Simulation summary

Crystal, Space group, Theory, Remark, ΔH_mix relative to W2MoSi6 (C222) and W2MoGe6 (C222) [meV per atom]
W2MoSiGe5, #5, DFT (PBEsol), doubtful: it includes the strain energy of another functional's geometry, 15.64